r2SCAN run on a-In-Ga-O (cation ratio In:Ga = 1:5), O atom (neighbours Ga at 1.77 Å (which has 4 O), Ga at 1.82 Å (3 O); 2.96 Å from the defect) at an O vacancy (charge 0; the missing O was bonded to 3 Ga; nearest metals Ga at 1.5 Å, Ga at 1.5 Å, Ga at 3.4 Å, Ga at 3.7 Å and Ga at 3.7 Å) (remark: such values missed their lab check; a learned potential made the glass; includes a lasting rearrangement of the glass) finished: quadrupole coupling C_Q of ¹⁷O = -5.75 MHz, field-gradient asymmetry η = 0.23
rev-vdW-DF2//r2SCAN+rVV10 run on MgCl2 (bulk) (R-3m), etch reaction MgCl2(s) + 2 SMe2(g) → MgCl2(SMe2)2(g) (remark: only r2SCAN+rVV10 has a lab check's verdict) finished: overall reaction energy per atom removed = 0.65 eV